| Crystal | Functional | Remark | Result |
|---|---|---|---|
| Ni2In3 on AlN(10-10) | r2SCAN with HSE06 band edges | this method failed its lab check | E$_{c}$ − E$_{F}$ at the interface 2.84 eV; E$_{F}$ − E$_{v}$ at the interface 2.76 eV |
| YIr on 3C-SiC(110) | r2SCAN with HSE06 band edges | this method failed its lab check | E$_{c}$ − E$_{F}$ at the interface 0.72 eV; E$_{F}$ − E$_{v}$ at the interface 1.50 eV |
| Pr$_{2}$O$_{2}$S(0001) (P-3m1) covered by Sr$_{2}$Nb$_{5}$O$_{9}$(001) (P4/mmm) | r2SCAN+rVV10 with HSE06 band edges | this method failed a lab check: a barrier's change between two metals on one substrate; 4f levels left out | E$_{c}$ − E$_{F}$ at the interface 0.96 eV; E$_{F}$ − E$_{v}$ at the interface 2.91 eV |
| α-FeSi2 on Si(001), with segregated Ba | r2SCAN with HSE06 band edges | this method failed its lab check | E$_{c}$ − E$_{F}$ at the interface 0.47 eV; E$_{F}$ − E$_{v}$ at the interface 0.65 eV |
| TaRu/AlN(000-1) | r2SCAN with HSE06 band edges | this method failed its lab check | E$_{c}$ − E$_{F}$ at the interface 2.36 eV; E$_{F}$ − E$_{v}$ at the interface 3.24 eV |
| NiSi/Si(001), with segregated P | r2SCAN with HSE06 band edges | this method failed its lab check | E$_{c}$ − E$_{F}$ at the interface 0.48 eV; E$_{F}$ − E$_{v}$ at the interface 0.64 eV |
| Cu(111)/YPO$_{4}$(100) stack | r2SCAN+rVV10 with HSE06 band edges | - | E$_{c}$ − E$_{F}$ at the interface 3.61 eV |
| Sr$_{2}$In$_{2}$O$_{5}$(100) (Ima2) covered by TiC(100) (Fm-3m) | r2SCAN+rVV10 with HSE06 band edges | this method failed a lab check: a barrier's change between two metals on one substrate | E$_{c}$ − E$_{F}$ at the interface 1.78 eV; E$_{F}$ − E$_{v}$ at the interface 0.52 eV |
| Sr$_{2}$ZnN$_{2}$(001) (I4/mmm) covered by Ta$_{2}$N(0001) (P-31m) | r2SCAN+rVV10 with HSE06 band edges | this method failed a lab check: a barrier's change between two metals on one substrate | E$_{c}$ − E$_{F}$ at the interface 0.39 eV; E$_{F}$ − E$_{v}$ at the interface 1.23 eV |
| GaS(0001) (P6$_{3}$/mmc) covered by Ru(0001) (P6$_{3}$/mmc) | r2SCAN+rVV10 with HSE06 band edges | this method failed a lab check: a barrier's change between two metals on one substrate | E$_{c}$ − E$_{F}$ at the interface 0.68 eV; E$_{F}$ − E$_{v}$ at the interface 1.59 eV |
| V$_{2}$C/H-terminated diamond(001) | r2SCAN with HSE06 band edges | this method failed its lab check | E$_{c}$ − E$_{F}$ at the interface 4.89 eV; E$_{F}$ − E$_{v}$ at the interface 0.40 eV |
| Li on ZnS(110) | r2SCAN with HSE06 band edges | this method failed a lab check: a barrier's change between two contacts on one III–V crystal; this method failed a lab check: a barrier's change between two nitrides or other such compounds on Si or Ge | E$_{c}$ − E$_{F}$ at the interface -0.01 eV; E$_{F}$ − E$_{v}$ at the interface 3.36 eV |
| Ni(100)/GeS monolayer | r2SCAN+rVV10 with HSE06 band edges | the sheet didn't stay whole; this method failed a lab check: a barrier's change between two contacts, against spectra | E$_{c}$ − E$_{F}$ at the interface 1.219 eV; E$_{F}$ − E$_{v}$ at the interface 1.18 eV |
| NbRuSb(110) (F-43m) covered by LaPd$_{3}$(110) (Pm-3m) | r2SCAN+rVV10 with HSE06 band edges | this method failed a lab check: a barrier's change between two metals on one substrate | E$_{c}$ − E$_{F}$ at the interface 0.57 eV; E$_{F}$ − E$_{v}$ at the interface 0.43 eV |
| GaN channel with an amorphous CaTiO$_{3}$ dielectric | r2SCAN with hybrid band edges | a learned potential made the glass; this method failed a lab check: barrier for electrons | electron barrier height 1.374 eV |
| TiSb$_{2}$/SiGe(001) | r2SCAN with HSE06 band edges | this method failed its lab check | E$_{c}$ − E$_{F}$ at the interface 0.63 eV; E$_{F}$ − E$_{v}$ at the interface 0.41 eV |